Calculated properties

crystal  case  method  central atom–ligand distance d(Pt–C) [Å]  platinum–nitrogen distance [Å]  C–Pt–C valence angle [degrees]  C–Pt–N valence angle [degrees]
gaseous Pt(CO)2(NCMe)  name: (acetonitrile)dicarbonylplatinum  ωB97X-D3(BJ)  1.895  2.218  129  116